When an ordered monolayer of the alkyne C12H5F17 (R-C≡CH → RCC* + ½ H2, R = 1H,1H,2H,2H-perfluorodecyl) on pristine (0001) facet of Ru (3.17 molecules/nm², 2 per cell) is calculated with r2SCAN+rVV10 on rev-vdW-DF2 geometries (remark: not checked against measurements), the energy change per molecule on reaction of the gas with the uncoated surface (negative if energy is released) is -3.63 eV and the work function of the unfunctionalized surface is 5.18 eV.

When an ordered monolayer of the phosphonic acid C12H24F3O3P (R-PO(OH)2 → RPO3H* + ½ H2, R = 12,12,12-trifluorododecyl) on pristine (111) facet of Ag (3.47 molecules/nm², 1 per cell) is calculated with optB88-vdW on rev-vdW-DF2 geometries (remark: not checked against measurements), the energy change per molecule on reaction of the gas with the uncoated surface (negative if energy is released) is -2.59 eV.

We ran rev-vdW-DF2 on an ordered monolayer of the silanetriol C11H27NO3Si (O-H* + R-Si(OH)3 → O-Si(OH)2R* + H2O, R = 11-aminoundecyl) on OH-terminated 4H-SiC(0001), one OH per outermost Si atom (3.49 molecules/nm², 2 per cell) (remark: not checked against measurements; on the hexagonally stacked one of this polytype's two terraces; the silanes aren't cross-linked) and found that its energy change per molecule on reaction of the gas with the uncoated surface (negative if energy is released) is -1.33 eV and its SAM formation energy per area vs the unfunctionalized surface and gas-phase precursor (favorable when negative) is -4.6 eV/nm².

We ran r2SCAN+rVV10 on rev-vdW-DF2 geometries on an ordered monolayer of the phosphonic acid C11H25O4P (R-PO(OH)2 → RPO3H* + ½ H2, R = 11-hydroxyundecyl) on pristine (111) facet of Al (4.84 molecules/nm², 1 per cell) (remark: not checked against measurements; a thicker slab binds a little more weakly) and found that its energy change per molecule on reaction of the gas with the uncoated surface (negative if energy is released) is -3.41 eV.

We ran BEEF-vdW on rev-vdW-DF2 geometries on an ordered monolayer of the phosphonic acid C18H39O3P (R-PO(OH)2 → RPO3H* + H*, R = octadecyl, H* on a surface anion) on pristine (0001) surface of hexagonal La<sub>2</sub>O<sub>3</sub> (2.99 molecules/nm², 2 per cell) (remark: not checked against measurements; protons moved, so the layer isn't quite the equation's product; includes a rearrangement of the surface) and found that its energy change per molecule on reaction of the gas with the uncoated surface (negative if energy is released) is -4.23 eV.

We ran BEEF-vdW on rev-vdW-DF2 geometries on an ordered monolayer of the amine C6H7N (R-NH2 → RNH2*, R = phenyl) on bare Cu(110) (3.19 molecules per nm², 2 per cell) (remark: not checked against measurements; a thicker slab binds a little more weakly) and found that its energy change per molecule on reaction of the gas with the uncoated surface (negative if energy is released) is -0.66 eV.

We ran optB88-vdW on rev-vdW-DF2 geometries on an ordered monolayer of the phosphonic acid C11H26NO3P (R-PO(OH)2 → RPO3H* + ½ H2, R = 11-aminoundecyl) on pristine (110) facet of Ta (4.35 molecules/nm², 1 per cell) (remark: not checked against measurements) and found that its energy change per molecule on reaction of the gas with the uncoated surface (negative if energy is released) is -4.52 eV.

When an ordered monolayer of the phosphonic acid C11H26NO3P (R-PO(OH)2 → RPO3H* + ½ H2, R = 11-aminoundecyl) on pristine (111) facet of Pt (4.28 molecules/nm², 2 per cell) is calculated with optB88-vdW on rev-vdW-DF2 geometries (remark: not checked against measurements), the energy change per molecule on reaction of the gas with the uncoated surface (negative if energy is released) is -2.22 eV.